Sc2Ir (space group Fd-3m) by r²SCAN -> orbital-resolved DOS at EF for Sc 3d (eV⁻¹ per Sc atom) 1.15, orbital-resolved DOS at EF for Ir 5d (eV⁻¹ per Ir atom) 0.19
La6CoIn2C (space group R-3) by r²SCAN -> orbital-resolved DOS at EF for La 5d (eV⁻¹ per La atom) 0.83, orbital-resolved DOS at EF for La 4f (eV⁻¹ per La atom) 0.083, orbital-resolved DOS at EF for Co 3d (eV⁻¹ per Co atom) 0.19, orbital-resolved DOS at EF for In 5s (eV⁻¹ per In atom) 0.009, orbital-resolved DOS at EF for In 5p (eV⁻¹ per In atom) 0.31, orbital-resolved DOS at EF for C 2p (eV⁻¹ per C atom) 0.15
SrRhAs2 (space group Imm2) by r²SCAN -> orbital-resolved DOS at EF for Sr 4d (eV⁻¹ per Sr atom) 0.32, orbital-resolved DOS at EF for Rh 4d (eV⁻¹ per Rh atom) 0.96, orbital-resolved DOS at EF for As 4s (eV⁻¹ per As atom) 0.017, orbital-resolved DOS at EF for As 4p (eV⁻¹ per As atom) 0.33
Sr5Nb5O16 (space group Pmn21) by r²SCAN -> orbital-resolved DOS at EF for Sr 4d (eV⁻¹ per Sr atom) 0.040, orbital-resolved DOS at EF for Nb 4d (eV⁻¹ per Nb atom) 0.63, orbital-resolved DOS at EF for O 2p (eV⁻¹ per O atom) 0.033
EuCo2Ga3 (space group Cmcm) by r²SCAN -> orbital-resolved DOS at EF for Eu 5d (eV⁻¹ per Eu atom) 0.45, orbital-resolved DOS at EF for Eu 4f (eV⁻¹ per Eu atom) 0.69, orbital-resolved DOS at EF for Co 3d (eV⁻¹ per Co atom) 0.82, orbital-resolved DOS at EF for Ga 4s (eV⁻¹ per Ga atom) 0.024, orbital-resolved DOS at EF for Ga 4p (eV⁻¹ per Ga atom) 0.27
Ti4ZnInO2 (space group P-6m2) by r²SCAN -> orbital-resolved DOS at EF for Ti 3d (eV⁻¹ per Ti atom) 1.10, orbital-resolved DOS at EF for Zn 3d (eV⁻¹ per Zn atom) 0.035, orbital-resolved DOS at EF for In 5s (eV⁻¹ per In atom) 0.014, orbital-resolved DOS at EF for In 5p (eV⁻¹ per In atom) 0.14, orbital-resolved DOS at EF for O 2p (eV⁻¹ per O atom) 0.11
HfTa2Se6 (space group C2/m) by r²SCAN+rVV10 -> orbital-resolved DOS at EF for Hf 5d (eV⁻¹ per Hf atom) 0.28, orbital-resolved DOS at EF for Ta 5d (eV⁻¹ per Ta atom) 1.44, orbital-resolved DOS at EF for Se 4p (eV⁻¹ per Se atom) 0.20
Nb4AlC2S (space group P-6m2) by r²SCAN -> orbital-resolved DOS at EF for Nb 4d (eV⁻¹ per Nb atom) 0.46, orbital-resolved DOS at EF for Al 3p (eV⁻¹ per Al atom) 0.11, orbital-resolved DOS at EF for C 2p (eV⁻¹ per C atom) 0.060, orbital-resolved DOS at EF for S 3p (eV⁻¹ per S atom) 0.087
HfPd7As2 (space group I4/mmm) by r²SCAN -> orbital-resolved DOS at EF for Hf 5d (eV⁻¹ per Hf atom) 0.27, orbital-resolved DOS at EF for Pd 4d (eV⁻¹ per Pd atom) 0.32, orbital-resolved DOS at EF for As 4s (eV⁻¹ per As atom) 0.056, orbital-resolved DOS at EF for As 4p (eV⁻¹ per As atom) 0.67
Hf4Rh5Ir (space group C2/m) by r²SCAN -> orbital-resolved DOS at EF for Hf 5d (eV⁻¹ per Hf atom) 0.27, orbital-resolved DOS at EF for Rh 4d (eV⁻¹ per Rh atom) 0.30, orbital-resolved DOS at EF for Ir 5d (eV⁻¹ per Ir atom) 0.30
Sr2Au5Al3 (space group Ibam) by r²SCAN -> orbital-resolved DOS at EF for Sr 4d (eV⁻¹ per Sr atom) 0.43, orbital-resolved DOS at EF for Au 5d (eV⁻¹ per Au atom) 0.077, orbital-resolved DOS at EF for Al 3p (eV⁻¹ per Al atom) 0.55
Mg2InGa (space group P4/mmm) by r²SCAN -> orbital-resolved DOS at EF for In 5s (eV⁻¹ per In atom) 0.086, orbital-resolved DOS at EF for In 5p (eV⁻¹ per In atom) 0.40, orbital-resolved DOS at EF for Ga 4s (eV⁻¹ per Ga atom) 0.090, orbital-resolved DOS at EF for Ga 4p (eV⁻¹ per Ga atom) 0.42